DFT results

Within r²SCAN, a (100) surface slab of TaNb8 (about 10 Å thick, with Cr for the outermost Nb) is found to have a net magnetization of 1.0 μ_B/atom. Within HSE06, the (11-20) surface of LaIrSbO6 (P312) (10.6 Å film) is found to have a net magnetization of 0.1 μ_B/atom. CrTiZrN3 (No. 107) was studied in HSE06, where its net magnetization equals 0.4 μ_B/atom. The (100) surface of Pd2Ni (I4/mmm) (6.8 Å film) was studied in LDA, where its net magnetization equals 0.5 μ_B/atom. The (110) surface of Co4Pt4Ni (I4/mmm) (11.2 Å film) was studied in HSE06 (remark: doubtful: the cells may be in different spin or electronic states, so their differences needn't come from the stated change), where its net magnetization equals 1.2 μ_B/atom. Within r²SCAN, the (110) surface of TmVO4 (I41/amd) (5.0 Å film) is found to have a net magnetization of 0.3 μ_B/atom. Within r²SCAN, CoMnVS4 (No. 8) (remark: doubtful) is found to have a net magnetization of 0.1 μ_B/atom. YFeF6 (100) (No. 12) (7.9 Å film) was studied in HISS, where its net magnetization equals 0.6 μ_B/atom. Within PBEsol, a (010) film of AgCo2NiF8 (about 10 Å thick (on the ordered crystal's own axes), with Cl for the outermost F) is found to have a net magnetization of 0.8 μ_B/atom. VMn2Ga (110) (No. 225) (8.1 Å film) was studied in PBEsol (remark: doubtful), where its net magnetization equals 0.7 μ_B/atom. Within r²SCAN, the (10-10) surface of Sr2Ni3 (P-3m1) (7.0 Å film) is found to have a net magnetization of 0.3 μ_B/atom. Within r²SCAN, Eu2Zn4SiGe3 (No. 38) is found to have a net magnetization of 1.4 μ_B/atom.